Within HSE06 hybrid DFT, a complex of carbon on the nitrogen site and an aluminum-site vacancy in AlN (remark: C_N–v_Al(+5) can rearrange into a lower defect; C_N–v_Al(+5) may not be converged; C_N–v_Al(+4) can rearrange into a lower defect; C_N–v_Al(+4) may not be converged; C_N–v_Al can rearrange into a lower defect) is found to have a (+5/+4) charge transition level above the VBM of 0.08 eV and a (+5/+4) charge transition level below the CBM of 5.52 eV. Within r2SCAN with HSE06 band edges, oxygen on the antimony site in Y3Cu3Sb4 in I-43d is found to have a no. of unpaired electrons for defect charge +1 of 0.00 and a no. of unpaired electrons for defect charge 0 of 1. Within HSE06 hybrid DFT, magnesium on the samarium site in CsSm(CO3)2 in C2/c (remark: further charges may be stable; 4f levels left out) is found to have a (0/−1) charge transition level above the VBM of 0.95 eV and a (0/−1) charge transition level below the CBM of 5.10 eV. A neutral barium-site vacancy in BaSc2Si3O10 in P21/m (under barium-rich conditions) was studied in r2SCAN meta-GGA, where its defect formation energy equals 11.16 eV. The (010) surface of C8H40N4O16P4 in P21/c (top layer H, then H, CH (out of CH3), O (out of PO), H (out of H2N), O, HN (out of H2N), P (out of PO), 2 H (out of CH3), CHO and O, from the bulk band edges) was studied in r2SCAN+rVV10, where its E_vac − E_CBM equals 0.00 eV. The (110) surface of ordered CdTe0.875Se0.125 in F-43m (top layer a half layer of Cd4Te4, then Cd4Te3Se) was studied in r2SCAN+rVV10, where its specific surface energy equals 0.45 J/m^2. A random solid solution of CuAlTe1.792Se0.208 in I-42d was studied in HSE06 hybrid DFT, where its separation between the VBM and the conduction-band edge close to wave vector (0.06, 0, 1) equals 2.31 eV and its Eg to the CB edge at the BZ-boundary k-point (0.5, 0.5, 0) equals 2.38 eV. Within HSE06 hybrid DFT, the (114) surface of AgIn3P2Se2 in P-4m2 (top layer AgIn3P2Se2, then AgIn3P2Se2, from the bulk band edges) is found to have an E_vac − E_CBM of 4.67 eV.